AgMgBa (space group No. 139)
functional: PET-OMAD-S (machine-learned potential)
remark: without LO-TO splitting
highest phonon wavenumber at q = 0 (without LO–TO splitting): 214 cm⁻¹

beta-PbO2, Nb on the Pb site, 1 in 8
functional: DFT-r2SCAN
a: 4.976 angstrom
c: 3.402 angstrom
average distance from the dopant site to its 6 nearest neighbors: 2.014 angstrom
ΔV_atom/V_atom: -1.028 %